Calculated properties

CrFe4Rh intermetallic in F-43m, neutral iron on the rhodium site (Fe_Rh), pure-element reservoirs, 24-atom supercell by hybrid DFT (HSE06) (remark: doubtful: it includes the strain energy of another functional's geometry) => defect formation energy -0.7 eV
Zr2Se3Te, neutral Se vacancy (site 1 of 3) in a sheet, 36-atom cell, from the pure elements by PET-OMat-S (machine-learned potential) => defect formation energy 2.4 eV
BaCa3Pd in Pm-3m, neutral Ca-on-Ba antisite, 35-atom cell, from the pure elements by r2SCAN+SOC (remark: doubtful: it includes the strain energy of another functional's geometry) => defect formation energy 0.0 eV
MgLa2Au3Ga4 intermetallic in P-4m2, neutral gallium-site vacancy (V_Ga) (site 2 of 3), pure-element reservoirs, 30-atom supercell by r2SCAN+SOC (remark: doubtful: it includes the strain energy of another functional's geometry) => defect formation energy 1.5 eV